First-principles data

| Formula | Symmetry | Functional | E − E$_{fcc}$ [meV atom⁻¹] |
|---|---|---|---|
| hcp Pt | #194 | EAM (force field) | 3.00 |